[GGA-PBEsol] TaNbPd (space group P4/nmm), -4.5% biaxial strain in the (001) plane: V/N = 16.0 Å3/atom
[BEEF-vdW] TaNiB (space group Cmcm): V/N = 11.2 Å3/atom